DFT results

| Crystal | Symmetry | Case | Theory | Remark | Result |
|---|---|---|---|---|---|
| Sr3Ga4O9 | P-1 | - | DFT-HSE06 | - | theoretical band gap 4.64 eV |
| ScInTe3 | Cmc21, orthorhombic | - | r2SCAN+rVV10 | - | energy of formation -0.91 eV per atom |
| BaZnIn | Pnma, orthorhombic | - | DFT-r2SCAN | - | bulk modulus 30 GPa |
| Ca4SmO(BO3)3 (SmCOB) | Cm, monoclinic | - | DFT-r2SCAN | - | density 3.69 g/cm³; energy above competing phases -3 meV/atom |
| ordered Bi2Te1.5S1.5 | R3m, rhombohedral | - | strained cells' levels (r2SCAN, without spin-orbit coupling) | - | electrons' deformation potential 4.5 eV |
| AgCuHgGeTe4 | I-4, tetragonal | temperature: 300 | DFT-HSE06 | - | lattice thermal conductivity along c at 300 K by the Boltzmann equation in HSE06 1.39 W/(m K) |
| Ca3Au2Bi2 | Cmmm | - | r2SCAN+rVV10 | - | spin polarisation of the current, negative for the minority spin 0.00 %; root-mean-square Fermi velocity 8.92 10⁵ m/s; lowest plasma frequency of any direction 3.33 eV; resistivity times mean free path 20.7 10⁻¹⁶ Ω m²; resistivity times mean free path, along the best axis 12.3 10⁻¹⁶ Ω m²; resistivity times mean free path, along the worst axis 33.8 10⁻¹⁶ Ω m² |
| Sr2PbO4 (strontium orthoplumbate) | Pbam, orthorhombic | - | DFT-r2SCAN | - | shear modulus 49 GPa; Young's modulus 128 GPa |
| ε-silver vanadium oxide | - | - | r2SCAN+D4 | - | density 4.93 g/cm³; energy above competing phases 1 meV/atom |
| La2Si3O9 | P-1, triclinic | - | r2SCAN0 | - | net moment 0.00 μB per atom |
| Lu6UO12 | R-3 | - | DFT-r2SCAN | - | density 9.69 g/cm³; energy above competing phases -15 meV/atom; cohesive energy 7.25 eV/atom |
| inverse spinel nickel ferrite(110) surface | Imma, orthorhombic | - | r2SCAN+U | may be polar | surface energy 1.60 J/m² |
| Zr3BiTe | P21/m | - | r2SCAN+rVV10, with independent particles | - | film's extinction coefficient k at 193 nm 2.27; film's refractive index n at 193 nm 1.70 |
| SrTa6O16 | Cm, monoclinic | - | r2SCANh | - | static permittivity 52.3 |
| Li3MoO4 | I-42m, tetragonal | - | DFT-r2SCAN | - | bulk modulus 100 GPa |
| MgBeSi2P4 | I-4, tetragonal | - | DFT-r2SCAN | - | shear modulus 52 GPa; Young's modulus 130 GPa |